Computed values

MnTiO4 (Cmmm, #65) was studied in r²SCAN+U, where its magnetization M equals 0.00 μB/atom.

Within r²SCAN+rVV10, CsRaI3 (P63/mmc) is found to have a magnetization M of 0.00 μB/atom.

RbKAgF6 (Cm, #8) was studied in r²SCAN, where its magnetization M equals 0.00 μB/atom.

Within r²SCAN, La2MnGe4 (Amm2, #38) is found to have a magnetization M of 0.00 μB/atom.